DFT results

At the optB88-vdW level, TiClI2 (Cmcm, no. 63) (remark: doubtful: the moment doesn't fit the electron count, so bands are partly filled on this k-mesh) shows a maximum local spin moment of 0.401 Bohr magnetons. At the r²SCAN level, the (0 1 0) surface of Ca2RhGeSn (C2/m, no. 12) (6.6 Å slab) shows a mean NN distance of 2.697 angstrom, a vertical distance between the film's topmost and bottommost nuclei of 5.149 angstrom and a shortest interatomic distance d_min of 2.356 angstrom. According to PBEsol, the (1 0 0) surface of Fe4CoPt3 (I4/mmm, no. 139) (3.8 Å slab) has a work function φ of 5.01 eV. According to vdW-DF2, the (100) surface of LuPb2 (I4/mmm) (7.7 Å film) has a calculated bandgap of 0.00 eV. At the HSE06 level, the (110) surface of RuIrO4 (I41md) (4.5 Å film) (remark: doubtful: it includes the strain energy of another functional's geometry) shows a surface energy per unit area of 2.08 J m⁻². According to rVV10, Hf2S3Te (C2/m, no. 12) has a DOS within ~0.4 eV of EF of 0.155 states/eV per atom. At the HSE06 level, Al-site Zn (8-fold site) in RuRh2Al3 (P4/mmm, no. 123) (1 in every 12 substituted) shows an energy of substitution of 1.54 eV. At the rev-vdW-DF2 level, the (1 0 0) surface of In2STe2 (Imm2, no. 44) (8.7 Å slab) shows an electron affinity (EA) of 4.20 eV. According to rMS-RPBEl, the (1 0 0) surface of RuCo2Cu (I-4m2, no. 119) (7.0 Å slab) has a work function φ of 4.39 eV. At the PBEsol+SOC level, WCr3 (Fm-3m, no. 225) shows a DOS within ~0.2 eV of EF of 0.671 states/eV per atom. At the PBEsol level, the (1 1 0) surface of NaAgC2 (P4/mmm, no. 123) (10.5 Å slab) shows a surface energy per unit area of 0.18 J m⁻². According to HSE06, the (1 1 0) surface of TiAgZnIn (P4mm, no. 99) (4.2 Å slab) has a calculated bandgap of 0.00 eV. According to SG4, the (1 0 0) surface of BaInP (Pnma, no. 62) (7.6 Å slab) (remark: doubtful) has a DOS within ~0.2 eV of EF of 0.345 states/eV per atom. According to r²SCAN, the (1 0 0) surface of Fe3Pt4Ni2 (C2/m, no. 12) (15.7 Å slab) (remark: doubtful: the result may have an error that comes from the set-up or the analysis) has a maximum local spin moment of 3.388 Bohr magnetons. According to HISS, the (0 1 0) surface of CdZn2Se3 (Cc, no. 9) (12.3 Å slab) has an ionization energy of 6.56 eV. At the vdW-DF level, the (010) surface of La3Ag3In (P-1) (11.2 Å film) shows a work function φ of 2.15 eV.